{"compound": "3C-GaP", "system": "substitutional Se on the P site, charge +1, atom: P with 4 Ga at 2.34 to 2.37 Å, 3.9 Å from the defect", "method": "r2SCAN ΔSCF", "remark": "such values missed their lab check, which had only other elements; one k-point can split like atoms by about 0.3 eV", "core-level P 2p binding-energy shift (relative to the perfect crystal) [eV]": 0.34, "initial-state part of the P 2p shift (relative to the perfect crystal) [eV]": 0.33, "final-state (screening) part of the P 2p shift (relative to the perfect crystal) [eV]": 0.01}